DFT results

compound; space group; case; functional; remark; surface formation energy [J/m²]
NbPtAl; Cmcm; (110) surface; r2SCAN meta-GGA; -; 1.99
Ni6GeB2; Immm; (112) surface, no spin; r2SCAN meta-GGA; -; 2.02
Hf3TaWSi3N; P-31m; (21-31) surface; r2SCAN meta-GGA; -; 2.51
Al5As3S3; No. 26; (010) surface; r2SCAN+rVV10; -; 0.68
InGa3Se5; C2; (101) surface; r2SCAN+rVV10; -; 0.30
ordered CdSe0.75S0.25; No. 31; (100) surface; r2SCAN+rVV10; -; 0.46
intermetallic ScNi4In; No. 216; (211) surface, spin-restricted; r2SCAN meta-GGA; -; 1.95
samarium rhodium germanide SmRh2Ge2; No. 139; (001) surface; r2SCAN meta-GGA; -; 1.28
aluminum bismuth antimonide Al4BiSb3; No. 121; (110) surface; r2SCAN+rVV10; -; 0.71
KXe34F; No. 187; (10-13) surface; r2SCAN+rVV10; -; 0.07
CuAlSi2P4; No. 82; (103) surface; r2SCAN+rVV10; may be polar; 1.29
cesium zirconium nitride Cs2Zr5N6; No. 147; (0001) surface; r2SCAN+rVV10; -; 0.07
TiWFe2Os2Al2; No. 122; (112) surface, spin-restricted; r2SCAN meta-GGA; -; 3.48
pyrochlore Pb2Ru2O7; -; (111) surface; r2SCAN meta-GGA; -; 0.80
intermetallic Co3NiPt5; No. 107; (107) surface; r2SCAN meta-GGA; -; 1.88
Sr2CdS2F2; P42/nmc; (103) surface; r2SCAN meta-GGA; -; 0.67
zirconium lead oxide Zr5Pb3O; No. 193; (11-22) surface; r2SCAN meta-GGA; -; 1.16
iridium telluride IrTe; No. 164; (01-13) surface; r2SCAN+D4; perhaps lowered by a distortion; 0.24
Al2TeS2; No. 109; (100) surface; r2SCAN+rVV10; -; 0.72
intermetallic La3Mg3Ni2Rh; No. 189; (20-21) surface, spin-restricted; r2SCAN meta-GGA; -; 0.97
intermetallic Fe2CoPt; No. 123; (102) surface; r2SCAN meta-GGA; -; 2.06
ordered In0.25Ga0.75Te; No. 156; (0001) surface; r2SCAN+rVV10; -; 0.12
intermetallic Fe5NiAl4; No. 160; (11-23) surface; r2SCAN meta-GGA; -; 2.10
intermetallic Pt2AuAl; No. 129; (001) surface; r2SCAN meta-GGA; -; 1.08
RbBa6SrBi3Te3; No. 146; (01-12) surface; r2SCAN+rVV10; may be polar; 0.61
Cr2Mn2SiB4; No. 71; (101) surface; r2SCAN meta-GGA; -; 2.35
magnesium zinc chromium sulfide Mg11Zn4CrS16; No. 139; (301) surface; r2SCAN meta-GGA; -; 0.58
Sc4MgCu4Zn; P4/m; (130) surface; r2SCAN meta-GGA; -; 1.34
intermetallic Pt8Cu7In3; No. 65; (221) surface; r2SCAN+rVV10; -; 1.89
Ba3Nb9O14Br; No. 99; (001) surface; r2SCAN meta-GGA; -; 0.16
lithium barium phosphide LiBaP; No. 187; (10-12) surface; r2SCAN meta-GGA; may be polar; 0.65
intermetallic ZrWCo4; No. 216; (111) surface; r2SCAN meta-GGA; -; 2.60